DFT results

S diffusion along the Σ5 (310)[001] symmetric tilt grain boundary in fcc Rh by DFT-PBEsol (remark: the same calculation in r2SCAN missed its lab check) => ΔE for moving the solute from its most stable bulk Rh site to the segregation site (negative = downhill) -1.90 eV